First-principles data

When the Cd_Li defect in LiNi2Tl in P6_3/mmc (site fraction 1/6) is calculated with PET-OMAD-S (machine-learned potential), the substitutional energy is 0.44 eV.
When a vanadium-on-tungsten substitution in WReO6 in P4/mmm (site fraction 1/4) is calculated with PBE (remark: doubtful: it includes the strain energy of another functional's geometry), the substitutional energy is 0.74 eV.
We ran r²SCAN+rVV10 on the N_O defect (site 3 of 4) in LuScSi2O7 in C2 (site fraction 1/21) (remark: doubtful: it includes the strain energy of another functional's geometry) and found that its substitutional energy is 5.17 eV.
When the Sb_Te defect (next to 3 Re) in MoRe3S4Te4 in R3m (site fraction 1/8) is calculated with PET-OMAD-S (machine-learned potential), the substitutional energy is 0.34 eV.
When the Cd_Al defect in C15 CaAl2 (site fraction 1/32) is calculated with PET-OMat-S (machine-learned potential), the substitutional energy is 0.24 eV.
We ran PET-OMAD-S (machine-learned potential) on the Nb_Ta defect in gamma′-TaCo3 (site fraction 1/8) and found that its substitutional energy is 0.31 eV.
When the In_Si defect in willemite-II silicon nitride in I-43d (site fraction 1/12) is calculated with RPBE (remark: doubtful: it includes the strain energy of another functional's geometry), the substitutional energy is 4.36 eV.
We ran LDA on the Zn_Al defect in cesium aluminate in Fd-3m (site fraction 1/8) and found that its substitutional energy is 6.62 eV.
We ran PET-OMAD-S (machine-learned potential) on the P_As defect (site 1 of 4) in GaAl5As6 in Pmm2 (site fraction 1/12) and found that its substitutional energy is -0.23 eV.
When the Mg_Li defect in ordered Na0.5Li0.5NbO3 in R3 (site fraction 1/4) is calculated with PBEsol (remark: doubtful: it includes the strain energy of another functional's geometry), the substitutional energy is -0.34 eV.
When the Ge_Bi defect (next to 1 Se and 5 Te) in BiSbSeTe2 in P1 (site fraction 1/6) is calculated with r2SCAN (remark: doubtful: it includes the strain energy of another functional's geometry), the substitutional energy is 0.82 eV.
We ran r2SCAN on W substituting for Ti in TiCoPt2Al2 in Amm2 (1 in 6) (remark: doubtful: it includes the strain energy of another functional's geometry) and found that its substitutional energy is 2.30 eV.